Calculated properties

r²SCAN ΔSCF predicts that interstitial O in α-quartz SiO2 in P3221 (charge -2, atom: Si with 5 O at 1.67 to 1.76 Å and 1 Si at 2.58 Å, 1.7 Å from the defect) (remark: such values missed their lab check; the frozen core may make Si's shifts 10 to 20% too large) has a core-level Si 2p binding-energy shift (relative to the perfect crystal) of -3.06 eV, an initial-state part of the Si 2p shift (relative to the perfect crystal) of -2.76 eV and a final-state (screening) part of the Si 2p shift (relative to the perfect crystal) of -0.30 eV.
r²SCAN+rVV10 predicts that the etch step F2(g) → F (on a further Si) + F (on the site's neighbour Si and a further Si), with the surface's Si-Si parted (the first reaction of F2 near the C-Si back bond of (*Si)2CF2; once the site has reacted with 1 F2; C in place of the reacting Si atom) on Si(100)-(2×1), with one F on each dimer atom (1.18 nm² cell) (remark: its k-points omit Γ, so the gap may be too wide) has a highest occupied level of the slab (before the step, relative to vacuum) of -6.80 eV and a lowest unoccupied level of the slab (before the step, relative to vacuum) of -5.35 eV.